crystal	symmetry	case	theory	remark	result
a fault with a vector of about [0 -0.15 0.33], which began as the W-rich antiphase boundary on (0 0 1) with displacement vector 1/3[0 0 1] in C11b WSi2	-	-	r²SCAN	it slid to another displacement vector as it relaxed	radius of the largest empty sphere, measured to the nearest nucleus 1.77 Å
hydroxylated hexagonal La2O3(0001), with 10.0 OH per nm²	-	S atom (in CH3O3S; bonded to 3 O and C) of the adsorbed product of the step OH* + MeSO3H → O3SMe* + H2O, coverage 0.83 per nm²	HSE06 ΔSCF on r2SCAN+rVV10 geometries	not checked against measurements; one of several forms of this termination; the surface is metastable, as it has a lower form; the product may have lower forms; a little less sure, as it converged slowly	EB(S 2p3/2) − EB(S 2p3/2, S bonded to 3 O and C in gas-phase MeSO3H) -2.31 eV
HfSiO4	I41/amd	vacancy of O, in its lowest form at each charge	HSE06	not checked against measurements	V_rel (q = +2, EF = VBM) 2.3 Å3; charge-state +2 relaxation volume, Fermi level pinned to the conduction band edge 10.2 Å3; ∂E^f/∂ε_biax, (001) plane, tensile ε > 0, q = +2, EF = VBM -47 meV/%; lowest slope of formation energy vs. tensile strain among defect orientations, uniaxial stress along [100], charge +2, Fermi level at the valence band maximum -111 meV/%; maximum strain derivative of the defect formation energy over orientations, uniaxial tension along [100], charge state +2, Fermi level at the VBM 66 meV/%
monoclinic gallium sesquioxide	-	Ag in an interstitial position	HSE06	a lower state may be missing; this method missed its lab check	upper limit of the stable charge-state range 3 e; minimum stable charge q_min 0.00 e
short-circuited VN(111)/Pca2_1-ZrO2(001)/VN(111) heterostructure with each electrode terminated by its V plane	-	8 cation planes thick, rock-salt VN strained to fit the film, abrupt single-domain model, polarization counted from cubic fluorite	LDA on r2SCAN+rVV10 geometries	the same calculation in HSE06 missed its lab check; the electrode is strained by up to 5.0%	electron Schottky barrier height with polarization pointing away from the interface 0.95 eV; electron barrier height for polarization directed toward the interface 1.15 eV; p-type SBH (polarization away from the interface) 2.87 eV; p-type Schottky barrier with polarisation pointing towards the interface 2.67 eV
free-standing 1T-HfSe2 ML with O2 in place of one Se atom	-	-	r2SCAN+rVV10	the same atoms are lower as another defect; an unsure charge correction; such values missed their lab check	E(0/+2) - E_VBM -0.53 eV; E_CBM - E(0/+2) 1.48 eV; vacuum-referenced (+2/0) charge transition level -6.43 eV
pristine (100) surface of TiN	-	reaction MoCl5 → MoCl4* + Cl* at a full inhibitor layer of methanethiol (bound by MeSH → CH3S* + ½ H2; 6.2 per nm²), 1.78 nm² cell, gas at 10 Pa	transition-state theory on rev-vdW-DF2//r2SCAN+rVV10	not checked against measurements; from a constrained structure, not a true saddle; its electronic state is in doubt; the adsorbed precursor is ionized, so this holds only at about one per cell; the rate leaves out the wait in a deeper state, so may be far too fast; the top may be a constrained point on the way into the layer; with estimated vibrations	Arrhenius activation energy for reaction from the adsorbed state (400 °C) 0.41 eV; log10 of the first-order rate constant for reaction of the adsorbed species, in s⁻¹, at 400 °C 9.1; log10 of the gross forward rate per site in s⁻¹ at 400 °C, not corrected for the reverse reaction 3.6
gas-phase reaction SiCl2I2 → SiCl2I + I	-	-	rev-vdW-DF2//PBE0-D3(BJ)	-	enthalpy change for the reaction at 298 K 270.0 kJ mol⁻¹
amorphous SiO2 with 4.1 OH per nm²	-	benzenethiol adsorbed, 1.45 nm² cell, gas at 10 Pa	transition-state theory on rev-vdW-DF2//r2SCAN+rVV10	not checked against measurements; one patch of a glass that a learned potential made; the slab has a lower form	log10 θeq of the intact molecule at 250 °C, neglecting reactions -5.6
hydroxylated bixbyite-type In2O3(111) (3.4 bridging OH nm⁻²)	-	band of the O-H stretch of OH bonded to two In (3 modes per cell), 1.8 nm² cell	rev-vdW-DF2	not checked against measurements	out-of-plane IR intensity per cell 39 km/mol
Ni in place of one Al atom in the top plane of the Al/Ir-terminated IrAl(110) surface	-	-	rev-vdW-DF2	this method missed its lab check on pure metals	E_f(Ni_Al) referenced to solid Al and FM bulk Ni 2.47 eV; E_segr from a like site at 4.4 Å depth to this site (negative if exothermic) 0.15 eV
gas-phase reaction TaCl2(NMe2)3 → TaCl(NMe2)3 + Cl	-	-	a collision-limit estimate on CCSD(T)//PBE0-D3(BJ)	not checked against measurements	log10 of an upper bound on the high-pressure rate constant in s⁻¹ at 200 °C -27.7; log10 of an upper bound on the high-pressure rate constant in s⁻¹ at 300 °C -19.9; log10 of an upper bound on the high-pressure rate constant in s⁻¹ at 400 °C -14.4
unimolecular gas-phase decomposition of RuO(OH) to RuO + OH	-	-	B2GP-PLYP-D3(BJ)//ωB97X-D3(BJ)	not checked against measurements; a ground state's spin is unsure	bond strength (BDE, 0 K) 3.84 eV
bare Co(0001)	-	surface Co atom (bonded to H and 9 Co; level with the adsorbate-free surface's top heavy atom; one of 2 alike) beside reacted RuCp2 (split into C10H9Ru (on Co) and H (on Co)), coverage 1.19 per nm²	RPBE ΔSCF on r2SCAN+rVV10 geometries	its lab check passed, but had no case like this; its calibration, in a metal, may not carry over; other products may be lower; about the mean of a spin-split line	Co 2p3/2 binding energy (referenced to the Fermi level, calibrated to one measured line) 778.14 eV
CH3C(CH2)N* → CH2C(CH2)N* + H* on the Si-terminated NiSi2(111) surface	-	-	rev-vdW-DF2	not checked against measurements	reaction energy E_rxn, non-interacting separate adsorbates 0.03 eV
clean Si(111)-2×2 with adatoms	-	band of the symmetric Si-H stretch of SiH3 bonded to Si (2 modes per cell) at the reacting site after the step Si2H6(g) → SiH3* + SiH3* (at an adatom and the nearest rest atom (bare Si and bare Si)), 1.5 nm² cell	PBEsol	the product may have lower forms	average interatomic distance in the bonds that stretch 1.500 Å
reaction Al(CH3CH(CH2)CH3)2(EtCp)* → Al(CH3CH(CH2)CH3)2* + (EtCp)* on Al/Co-terminated CoAl(110)	-	-	RPBE//rev-vdW-DF2	-	ETS − E(gas-phase reactant) -0.14 eV
non-crystalline In-Ga oxide of metal composition In:Ga = 3:1	-	O atom (bonded to 4 In at 2.10 to 2.43 Å), defect-free, quenched sample 1	LAK on r2SCAN geometries	such values missed their lab check; a learned potential made the glass; the sign means little, as η is near 1	¹⁷O NMR quadrupolar coupling parameter C_Q 2.83 MHz
monoclinic zirconium(IV) oxide	-	As replacing Zr, in the growth that favours it most, with chemical potentials relative to the elements of -0.79 eV for As and -8.09 eV for Zr	r2SCAN with HSE06 band edges	not checked against measurements	E_form at the VBM (q = +1) -0.99 eV; E_form at the VBM (q = 0) 1.73 eV; E_form at the VBM (q = -1) 3.65 eV; formation energy for EF in the middle of the band gap 1.04 eV
gas-phase reaction Pt(MeCp)(CH3)3 → Pt(CH3)2 + cyclo[C(CH3)CHCH(CH3)CHCH]	-	-	CCSD(T)//PBE0-D3(BJ)	not checked against measurements	enthalpy change for the reaction at 298 K 148.5 kJ mol⁻¹
Ge-doped polar orthorhombic Hf0.5Zr0.5O2 (Pca2₁) with Ge on 6.25% of cation sites	-	(001) film at 0% biaxial strain, one quasi-random Hf15Zr15Ge2O64 cell, uniform polarization reversal with the polar and spacer layers swapping roles	r2SCAN+rVV10	this method missed its lab check; real films switch at far lower fields	intrinsic switching field from the maximum slope of the energy path, forward 9.4 MV/cm; intrinsic coercive field for backward switching, from the steepest slope of the energy path 8.7 MV/cm
O atom loss from gaseous WO2S to form WOS	-	-	PBE0-D3(BJ)//ωB97X-D3(BJ)	not checked against measurements; a ground state's spin is unsure	bond strength (BDE, 0 K) 6.30 eV
monoclinic (P21/c) HfO2 with Sc on 6.25% of the cation sites and F on 3.12% of the anion sites	-	stress-free, one quasi-random Hf30Sc2O62F2 cell	LDA	not checked against measurements	energy above the polar orthorhombic phase (Pca2_1) -48.5 meV per formula unit
the reaction Ni(dmap)* → Ni(CH3N(CH2)CH2CH(CH3)O)* + H* on Ni(111)	-	dmap: 1-dimethylamino-2-propoxide	r2SCAN+rVV10//rev-vdW-DF2	the same calculation in rev-vdW-DF2 missed its lab check	Ea from the adsorbed reactant 1.27 eV
gaseous InClI2⁻	-	doublet, anion of: chlorodiiodoindium	ωB97X-D3(BJ)	-	distance between In and Cl 2.429 Å; central atom–ligand distance d(In–I) 2.746 Å; angle between the In–Cl and In–I bonds 107 degrees; bond angle ∠(I–In–I) 109 degrees
magnesium and hafnium co-doped Al0.67Sc0.33N, hexagonal BN-like polymorph with planarity enforced, 8.33% and 8.33% of cation sites respectively	-	stress-free, one quasi-random Al24Sc16Hf4Mg4N48 cell	LDA	not checked against measurements	a-axis length 3.463 Å; unit-cell parameter c 4.301 Å
gas-phase dissociative electron attachment e⁻ + SnH3(OiPr) → SnH3 + OiPr⁻	-	-	CCSD(T)//ωB97X-D3(BJ)	not checked against measurements	thermochemical threshold at 0 K 1.62 eV
the reaction PF2O* → PFO* + F* on Ru(0001)	-	-	harmonic transition-state theory on RPBE//rev-vdW-DF2	-	log10 kf(200 °C) in s⁻¹ 3.8; log10 kf(300 °C) in s⁻¹ 5.5; log10 kf(400 °C) in s⁻¹ 6.6; log10 of the reverse rate constant in s⁻¹ at 300 °C, per site at unit coverages 6.9
near-interface N vacancy in Si2N2O/Si(001)	-	4.3 Å into the amorphous Si2N2O from interface 1, total charge +1, reaction: among the atoms of the N vacancy + H2, a step that breaks Si-Si and H-H and forms N-Si, Si-H, Si-H and Si-H	r2SCAN + transition-state theory with a kT/h prefactor	one path at one site in one model; a more direct path may be much lower; the H2 is bound to the site; not checked against measurements	log10 kr (s⁻¹, ZPE-corrected, T = 125 °C) 1.2; log10 kr (s⁻¹, ZPE-corrected, T = 400 °C) 6.2
[Ru(C2H3N3)(H2O)5]³⁺ in aqueous solution	-	octahedral, doublet, ligand bound by 1 ring N, protonated at ring N; ligand, in any protonation state: 1,2,3-triazole	ωB97M-V/SMD//B3LYP-D4 with no outer waters	-	Ru–ligand Wiberg bond order (ring N donor) 0.51; smallest WBI between Ru and a coordinated water molecule 0.34; maximum Ru–OH₂ Wiberg bond index 0.41
ring-C6 adsorbed on Al-terminated γ-TiAl(110)	-	ring-C6: a ring of bare carbon atoms	rev-vdW-DF2	the surface itself rearranges	Bader charge on the adsorbate (net) -4.52 e; adsorption-induced work function shift Δφ for a surface area of 1.37 nm² per adsorbate 0.06 eV; top harmonic vibrational frequency of the adsorbed species 1199 1/cm
the gas-phase dissociation Mo(CO)3(NH3) → Mo(CO)2(NH3) + CO	-	-	r2SCAN-D4//ωB97X-D3(BJ)	not checked against measurements; a ground state's spin is unsure	bond strength (BDE, 0 K) 2.88 eV